| compound | space group | case | method | result |
|---|---|---|---|---|
| Na2InSbBr6 | R3 | - | PBEsol | computed energy gap 1.61 eV |
| VSi2 | Fddd | under biaxial strain of -1.5% in the (100) plane | r2SCAN | d_max from V to its first coordination shell 2.652 Å; perpendicular strain ε_⊥ along the (100) normal 0.528 % |